| crystal | symmetry | system | method | remark | result |
|---|---|---|---|---|---|
| LaNiIn₄(112) | Cmcm, orthorhombic | - | RPBE | - | H adsorption energy (RPBE) -0.39 eV; adsorption energy of NH₂ calculated with the RPBE functional -0.46 eV; E_ads(H) − E_ads(NH₂) (RPBE) 0.07 eV |
| stannite Cu₂MgSnS₄(001) | - | - | RPBE | - | H adsorption energy (RPBE) 0.77 eV |
| Gd₃Pt(010) | Pnma, orthorhombic | - | RPBE | - | H adsorption energy (RPBE) -0.83 eV; S adsorption energy (RPBE) -3.24 eV; ΔE_H* − ΔE_S* (RPBE) 2.41 eV |
| FeCoB(100) | Fmmm, orthorhombic | slab: large | RPBE | - | H adsorption energy (RPBE) -0.47 eV; N adsorption energy (RPBE) -0.55 eV; ΔE_H* − ΔE_N* (RPBE) 0.085 eV |
| Hf6C5 | C2/m | - | RPBE | - | H adsorption energy (RPBE) -0.776 eV |
| BaRu₂O₆(0001) | P3̄1m, trigonal | slab: large | RPBE | - | H adsorption energy (RPBE) -0.83 eV; adsorption energy of CH₃ calculated with the RPBE functional 0.58 eV; E_ads(H) − E_ads(CH₃) (RPBE) -1.41 eV |
| Fe₂Ir₃(0001) | R3̄m, rhombohedral | - | RPBE | - | H adsorption energy (RPBE) -0.25 eV; O adsorption energy (RPBE) 1.00 eV; ΔE_H* − ΔE_O* (RPBE) -1.25 eV |
| hexagonal Pd₂Si(112̄1) | - | - | RPBE | - | H adsorption energy (RPBE) -0.22 eV; adsorption energy of OH calculated with the RPBE functional -0.46 eV; E_ads(H) − E_ads(OH) (RPBE) 0.24 eV |
| DyMn₆Sn₆(0001) | P6/mmm, hexagonal | - | RPBE | - | H adsorption energy (RPBE) -0.53 eV; N adsorption energy (RPBE) -0.28 eV; ΔE_H* − ΔE_N* (RPBE) -0.254 eV |
| NdCu₉Sn₄(001) | I4/mcm, tetragonal | - | RPBE | - | H adsorption energy (RPBE) -0.13 eV; O adsorption energy (RPBE) 0.06 eV; ΔE_H* − ΔE_O* (RPBE) -0.19 eV |
| ErAgSb₂(001) | P4/nmm, tetragonal | - | RPBE | - | H adsorption energy (RPBE) 0.11 eV |
| CdAu2GeTeSe3 | Cm | (001) surface | RPBE | relaxed again to an a axis 19% longer than its try's | H adsorption energy (RPBE) 0.61 eV |
| TmCoGe2 | Cmcm | (131) surface | RPBE | - | H adsorption energy (RPBE) -0.15 eV; S adsorption energy (RPBE) -1.55 eV; ΔE_H* − ΔE_S* (RPBE) 1.39 eV |
| MnSn₂(100) | I4/mcm, tetragonal | slab: large | RPBE | - | H adsorption energy (RPBE) -0.46 eV; S adsorption energy (RPBE) -1.87 eV; ΔE_H* − ΔE_S* (RPBE) 1.41 eV |
| RuNbO₄(201) | C2/m, monoclinic | slab: large | RPBE | - | H adsorption energy (RPBE) -0.319 eV |
| MnGe(110) | P2₁3, cubic | - | RPBE | - | H adsorption energy (RPBE) -0.12 eV; adsorption energy of OH calculated with the RPBE functional -0.09 eV; E_ads(H) − E_ads(OH) (RPBE) -0.02 eV |
| Mg₃Ni₂Ga(110) | Fd3̄m, cubic | - | RPBE | - | H adsorption energy (RPBE) -0.42 eV; adsorption energy of CO calculated with the RPBE functional -1.41 eV; E_ads(H) − E_ads(CO) (RPBE) 1.00 eV |
| ScZr3CON2 | P4/mmm | (100) surface, slab: large | RPBE | - | H adsorption energy (RPBE) -0.36 eV; N adsorption energy (RPBE) -0.72 eV; ΔE_H* − ΔE_N* (RPBE) 0.359 eV |
| δ-AuSn(101̄0) | P6₃/mmc, hexagonal | - | RPBE | - | H adsorption energy (RPBE) 0.30 eV |
| Ta₈Sn(001) | C2/m, monoclinic | slab: large | RPBE | - | H adsorption energy (RPBE) -0.81 eV; adsorption energy of OH calculated with the RPBE functional -1.607 eV; E_ads(H) − E_ads(OH) (RPBE) 0.79 eV |
| Ho₂MgSi₂ | P4/mbm, tetragonal | - | RPBE | - | H adsorption energy (RPBE) -0.82 eV; adsorption energy of CH₃ calculated with the RPBE functional 0.17 eV; E_ads(H) − E_ads(CH₃) (RPBE) -0.99 eV |
| LiGdCu₂P₂(0001) | P3̄m1, trigonal | - | RPBE | - | H adsorption energy (RPBE) 0.30 eV; S adsorption energy (RPBE) -0.36 eV; ΔE_H* − ΔE_S* (RPBE) 0.67 eV |
| Ti3O4F | C2/m | (111) surface | RPBE | - | H adsorption energy (RPBE) -0.446 eV |
| BaCa2Au4 | Immm | (112) surface | RPBE | - | H adsorption energy (RPBE) 0.05 eV |